DFT results

* short-circuited TiN(111)/Al0.67Sc0.33N(0001)/TiN(111) capacitor with a wurtzite film and Ti-terminated electrodes, 8 cation planes, ordered alloy, zigzag minority-cation chains, rock-salt TiN matched to film, abrupt, single domain, W-for-metal swap in the first electrode plane at the top interface, polarized toward the top interface: RPBE on r2SCAN+rVV10 geometries (remark: not checked against measurements; the electrode is strained by up to 5.6%; an electrode reconstructed) n-type barrier-height shift at the top interface compared with the unmodified one -0.33 eV